First-principles data

ScHf5N6 in #12, dilute F dopant; r2SCAN meta-GGA; solution energy of F on the N site -2.51 eV; heat of solution of fluorine on the nitrogen sublattice at the solubility limit 2.79 eV; F_N defect relaxation volume ΔV_rel 4.0 Å3